a-In-Ga-Zn-O (In:Ga:Zn = 1:4:1) containing an O_i defect, at a site where it rests at charge 0 as a peroxide ion, with O bonded to Ga at 1.84 Å, Zn at 2.04 Å, and O bonded to In at 2.22 Å, Ga at 2.28 Å | HSE06 (remark: a learned potential made the glass; not checked against measurements, and a related check on crystals missed; a single hole may be bound too weakly; one site in one model; includes a lasting rearrangement of the glass; a lower form of another sort isn't counted) | transition level below conduction band (0/-1) 1.01 eV | transition level below conduction band (-1/-2) 2.13 eV | transition level above valence band (0/-1) 1.75 eV | transition level above valence band (-1/-2) 0.63 eV